crystal & symmetry & system & theory & remark & minimum first-shell distance around O [Å] & longest center-to-vertex distance in the O coordination polyhedron [Å] \\
\hline
C$_6$H$_{18}$BGaO & P2$_1$/c & - & HSE06+D3 & - & 1.450 & 1.451 \\
MnBa$_2$P$_2$O$_8$ & C2/m & - & HSE06 hybrid DFT & - & 1.523 & 1.553 \\
C$_{12}$H$_4$I$_4$O$_2$S$_4$ & P$\bar{1}$ & biaxial ε$_∥$ = +1%, (100) plane & r2SCAN+rVV10 & doubtful & 1.238 & 1.238 \\
SnTa$_2$O$_6$ & C2/c & - & HSE06 hybrid DFT & - & 1.865 & 2.144 \\